Computed values

| Crystal | Space group | System | Method | Result |
|---|---|---|---|---|
| antiperovskite PbLa3C | - | neutral lead vacancy (V_Pb), 40 atoms per supercell | DFT-HSE06 | density of states within about 0.4 eV of the Fermi energy 0.547 states/eV per atom |
| La-Co-Ga compound LaCo2Ga5 | Immm, no. 71 | - | DFT-HSE06 | density of states within about 0.4 eV of the Fermi energy 0.398 states/eV per atom |
| Ti6Al7 | R-3m | neutral Al vacancy (6-fold site), 52-atom cell | DFT-HSE06 | density of states within about 0.4 eV of the Fermi energy 0.478 states/eV per atom |
| Ca-Zn-Al compound Ca2Zn7Al | P-4m2, no. 115 | tantalum on the calcium site (Ta_Ca), 1 of 8 replaced | rev-vdW-DF2 | density of states within about 0.4 eV of the Fermi energy 0.423 states/eV per atom |
| ScZr3O (scandium zirconium oxide) | Pm-3m, no. 221 | - | DFT-PBEsol | density of states within about 0.4 eV of the Fermi energy 0.969 states/eV per atom; arithmetic mean of the Voigt and Reuss shear moduli 64.04 GPa; Young's modulus (Voigt–Reuss–Hill average) 164.1 GPa; second-order elastic constant C11 198.3 GPa; second-order elastic constant C12 88.68 GPa; second-order elastic constant C44 71.06 GPa |
| Mg-Y-Cu compound MgYCu2 | Fm-3m, no. 225 | - | r2SCAN+SOC | density of states within about 0.4 eV of the Fermi energy 0.624 states/eV per atom |
| Zr-V-W compound Zr2V3W | R-3m, no. 166 | niobium on the zirconium site (Nb_Zr), dopant: Nb, 12.5% | r2SCAN+D3(BJ)-ATM | density of states within about 0.4 eV of the Fermi energy 1.300 states/eV per atom |
| La-Zn-Al compound LaZnAl | Pnma, no. 62 | neutral interstitial oxygen (O_i), 24 atoms per supercell | DFT (LDA) | density of states within about 0.4 eV of the Fermi energy 0.536 states/eV per atom |
| BiTeSe4 | P-1, no. 2 | - | rVV10 | density of states within about 0.4 eV of the Fermi energy 0.568 states/eV per atom |
| Y-Rh-Cu compound Y2Rh3Cu | R-3m, no. 166 | silver on the copper site (Ag_Cu), 1 of 4 replaced | DFT-HSE06 | density of states within about 0.4 eV of the Fermi energy 0.564 states/eV per atom |
| Mo3VS6Se2 | Cm | neutral V-on-Mo antisite (next to 6 S), 24-atom cell | rVV10 | density of states within about 0.4 eV of the Fermi energy 0.441 states/eV per atom; electron spin polarization in an energy window around EF -5.78 %; net spin magnetisation per cell 1.213 Bohr magnetons; maximum site-projected spin moment 0.372 Bohr magnetons |
| ordered TaWS3.5Te0.5 | P1, no. 1 | vanadium on the tantalum site (4-fold site), 1 of 4 replaced | r2SCAN+D3(BJ) | density of states within about 0.4 eV of the Fermi energy 0.386 states/eV per atom; electron spin polarization in an energy window around EF -10.60 %; net spin magnetisation per cell 1.941 Bohr magnetons; maximum site-projected spin moment 1.116 Bohr magnetons |